First-principles data

ScLiO₂ [I4₁/amd, no. 141] was studied in GGA-PBEsol, where its atomic volume equals 10.0 A^3/atom.